First-principles data

We ran HSE06+rVV10 on r²SCAN+rVV10 geometries on one Ag atom on free-standing monolayer 1H-WS2 with a vacancy of one W and three of its S neighbours (cut from the upper face) (where it lands from above, in a periodic sheet of 77 atoms) and found that its highest filled level relative to the vacuum (on the atom's side) is -5.54 eV and its lowest empty level relative to the vacuum (on the atom's side) is -4.80 eV.
When one Cu atom on a substrate-free InSe single layer with an isolated Se vacancy in the uppermost Se plane (adsorbed from above, 63-atom sheet supercell) is calculated with HSE06+rVV10 on r²SCAN+rVV10 geometries, the highest filled level relative to the vacuum (on the atom's side) is -5.47 eV and the lowest empty level relative to the vacuum (on the atom's side) is -4.75 eV.
We ran HSE06+rVV10 on r²SCAN+rVV10 geometries on one Zn atom on free-standing monolayer 1H-WS2 with two neighbouring S vacancies in the upper face (where it lands from above, in a periodic sheet of 79 atoms) and found that its highest filled level relative to the vacuum (on the atom's side) is -5.50 eV and its lowest empty level relative to the vacuum (on the atom's side) is -4.47 eV.
We ran r²SCAN+rVV10 on single Al atom on free-standing monolayer 1H-MoS2 with a single Mo vacancy (adsorption site, 80-atom periodic sheet) and found that its highest filled level relative to the vacuum (on the atom's side) is -6.02 eV and its lowest empty level relative to the vacuum (on the atom's side) is -5.43 eV.
We ran r²SCAN+rVV10 on one Mo atom on free-standing monolayer 1H-MoS2 with one Mo vacancy (where it lands, in a periodic sheet of 80 atoms) and found that its highest filled level relative to the vacuum (on the atom's side) is -6.17 eV and its lowest empty level relative to the vacuum (on the atom's side) is -4.39 eV.
When single gallium adatom on suspended monolayer SnS2 (1T polytype) without defects (adsorption site, 48-atom periodic sheet) is calculated with HSE06+rVV10 on r²SCAN+rVV10 geometries (remark: the spin state depends on the k-mesh), the highest filled level relative to the vacuum (on the atom's side) is -5.11 eV and the lowest empty level relative to the vacuum (on the atom's side) is -4.83 eV.
When one Cd atom on free-standing monolayer h-BN with a six-atom hole (one ring) (where it lands, in a periodic sheet of 66 atoms) is calculated with r²SCAN+rVV10, the highest filled level relative to the vacuum (on the atom's side) is -5.15 eV and the lowest empty level relative to the vacuum (on the atom's side) is -3.84 eV.
When one Cs atom on free-standing monolayer 1T-PtSe2 with one Se vacancy in the upper face (where it lands from above, in a periodic sheet of 47 atoms) is calculated with r²SCAN+rVV10, the highest filled level relative to the vacuum (on the atom's side) is -4.21 eV and the lowest empty level relative to the vacuum (on the atom's side) is -3.86 eV.
When isolated Ir atom on free-standing monolayer 1H-MoS2 stretched biaxially by 4%, with two closest-spaced S vacancies on opposite faces (adsorption site, 79-atom periodic sheet) is calculated with HSE06+rVV10 on r²SCAN+rVV10 geometries, the highest filled level relative to the vacuum (on the atom's side) is -6.19 eV and the lowest empty level relative to the vacuum (on the atom's side) is -5.22 eV.
We ran r²SCAN+rVV10 on one W atom on suspended single-layer 1T-HfS2 with a closest-spaced pair of V_S, one per face (adsorption site, 46-atom periodic sheet) (remark: the spin state depends on the k-mesh) and found that its highest filled level relative to the vacuum (on the atom's side) is -5.00 eV and its lowest empty level relative to the vacuum (on the atom's side) is -4.80 eV.
We ran HSE06+rVV10 on r²SCAN+rVV10 geometries on single Ga atom on freestanding 1H-MoS2 monolayer with an S divacancy formed by removing the top and bottom S atoms of one column (adsorption site, 79-atom periodic sheet) and found that its highest filled level relative to the vacuum (on the atom's side) is -5.66 eV and its lowest empty level relative to the vacuum (on the atom's side) is -4.54 eV.
When one Ga atom on free-standing monolayer h-BN with a four-atom hole (one N and its three neighbours) whose 6 rim atoms are replaced by O (where it lands, in a periodic sheet of 68 atoms) is calculated with HSE06+rVV10 on r²SCAN+rVV10 geometries, the highest filled level relative to the vacuum (on the atom's side) is -2.73 eV and the lowest empty level relative to the vacuum (on the atom's side) is -1.54 eV.
We ran HSE06+rVV10 on r²SCAN+rVV10 geometries on one Ti atom on free-standing pristine monolayer 1H-MoS2 (where it lands, in a periodic sheet of 81 atoms) and found that its highest filled level relative to the vacuum (on the atom's side) is -4.30 eV and its lowest empty level relative to the vacuum (on the atom's side) is -3.70 eV.
When single Fe atom on a suspended 1T-PtSe2 monolayer containing a single Pt vacancy (adsorbed from above, 47-atom sheet supercell) is calculated with HSE06+rVV10 on r²SCAN+rVV10 geometries, the highest filled level relative to the vacuum (on the atom's side) is -6.02 eV and the lowest empty level relative to the vacuum (on the atom's side) is -4.79 eV.
We ran r²SCAN+rVV10 on an isolated Ru adatom on free-standing 1H-phase monolayer MoS2 with one S vacancy in the top surface, strained biaxially by +6% (tensile) (adsorbed from above, 80-atom sheet supercell) and found that its highest filled level relative to the vacuum (on the atom's side) is -5.65 eV and its lowest empty level relative to the vacuum (on the atom's side) is -5.25 eV.
We ran HSE06+rVV10 on r²SCAN+rVV10 geometries on one W atom on free-standing monolayer 1H-MoS2 with two neighbouring empty S columns (where it lands, in a periodic sheet of 77 atoms) and found that its highest filled level relative to the vacuum (on the atom's side) is -5.77 eV and its lowest empty level relative to the vacuum (on the atom's side) is -4.62 eV.